Simulation summary

DFT-PBEsol run on SiSn in #156, under biaxial strain of +2% in the (112̄0) plane finished: density of states within about 0.2 eV of the Fermi level = 0.189 states/eV per atom, energy relative to the unstrained cell = 7.178 meV/atom, mean in-plane stress, positive in tension = 2.146 GPa
DFT-PBE run on TaGe in #216, at 4 gigapascals finished: density of states within about 0.2 eV of the Fermi level = 0.810 states/eV per atom, mean Fermi velocity = 3.845 10⁵ m/s
DFT (LDA) run on Cu₂Ag₂PCl in #99 finished: density of states within about 0.2 eV of the Fermi level = 0.147 states/eV per atom
DFT-PBEsol run on PdAuAgPb in R-3m, at 5 GPa finished: density of states within about 0.2 eV of the Fermi level = 0.323 states/eV per atom
DFT-PBEsol run on Y2CuO4 in I4/mmm, on the lattice of Y2AgO4 (remark: doubtful) finished: density of states within about 0.2 eV of the Fermi level = 0.148 states/eV per atom
r²SCAN+rVV10 run on TaSi in #65 finished: density of states within about 0.2 eV of the Fermi level = 0.385 states/eV per atom, mean Fermi velocity = 8.864 10⁵ m/s
revTPSS run on Ti4CN in I-4m2 finished: density of states within about 0.2 eV of the Fermi level = 0.509 states/eV per atom
DFT (LDA) run on Ru₂WZr₃Si₃ in #38, under biaxial strain of +3% in the (001) plane finished: density of states within about 0.2 eV of the Fermi level = 0.435 states/eV per atom
PBE+D3(BJ) run on Sn2Se3Te in P3m1 finished: density of states within about 0.2 eV of the Fermi level = 0.512 states/eV per atom
optB88-vdW run on Si5C in I-4m2, -1% uniaxial strain along [001] finished: density of states within about 0.2 eV of the Fermi level = 0.024 states/eV per atom, energy relative to the unstrained cell = 0.858 meV/atom, uniaxial stress, positive in tension = -1.653 GPa
DFT-PBE run on InSc₆B₂Sb in #123 finished: density of states within about 0.2 eV of the Fermi level = 0.295 states/eV per atom
DFT-PBEsol run on Ni₃Pd₂Co in #5 finished: density of states within about 0.2 eV of the Fermi level = 1.417 states/eV per atom, spin polarisation near the Fermi level = -78.17 %, largest spin moment on one atom = 1.921 μB
r²SCAN+rVV10 run on CrWSiN in #25, fixed WMoSiN cell finished: density of states within about 0.2 eV of the Fermi level = 0.553 states/eV per atom, mean Fermi velocity = 2.897 10⁵ m/s, spin polarisation near the Fermi level = 22.07 %, largest spin moment on one atom = 2.205 μB
DFT-PBEsol run on WPt3 in I4/mmm finished: density of states within about 0.2 eV of the Fermi level = 0.718 states/eV per atom, mean Fermi velocity = 4.118 10⁵ m/s
DFT-PBE run on CuCo in #187 finished: density of states within about 0.2 eV of the Fermi level = 0.965 states/eV per atom, mean Fermi velocity = 3.261 10⁵ m/s, spin polarisation near the Fermi level = -64.66 %, largest spin moment on one atom = 1.632 μB
DFT-PBEsol run on TaN in #187, fixed WN cell finished: density of states within about 0.2 eV of the Fermi level = 0.033 states/eV per atom
DFT (LDA) run on PdIn in Pm-3m finished: density of states within about 0.2 eV of the Fermi level = 0.359 states/eV per atom, mean Fermi velocity = 10.16 10⁵ m/s
revPBE run on ReMoTe₄ in #187 finished: density of states within about 0.2 eV of the Fermi level = 0.638 states/eV per atom
DFT-PBEsol run on Al₂NiNb in #119 finished: density of states within about 0.2 eV of the Fermi level = 0.850 states/eV per atom
PBEsol+D3(BJ) run on GaZn₅ in #187, uniaxial strain ε = -1.5% along [11̄00] (remark: doubtful: the k-mesh, or the interpolation on it, may be too coarse) finished: density of states within about 0.2 eV of the Fermi level = 0.261 states/eV per atom
AM05 run on Sn₂PdAu in #164, fixed AuCuSn₂ cell finished: density of states within about 0.2 eV of the Fermi level = 0.468 states/eV per atom, mean Fermi velocity = 8.057 10⁵ m/s
PBE+D3(BJ) run on TaZrSe₄ in #164 finished: density of states within about 0.2 eV of the Fermi level = 0.431 states/eV per atom, Drude plasma energy (mean over directions) = 3.239 eV, Drude plasma energy (in the basal plane) = 3.931 eV, Drude plasma energy (along c) = 0.756 eV, resistivity times mean free path, ρλ (mean over directions) = 22.40 10⁻¹⁶ Ω m², resistivity times mean free path, ρλ (in the basal plane) = 15.20 10⁻¹⁶ Ω m²
DFT-PBEsol run on NbTa₅ in #10 finished: density of states within about 0.2 eV of the Fermi level = 1.313 states/eV per atom
DFT (LDA) run on Ta₄C₅ in #87, under biaxial strain of -2% in the (001) plane finished: density of states within about 0.2 eV of the Fermi level = 0.394 states/eV per atom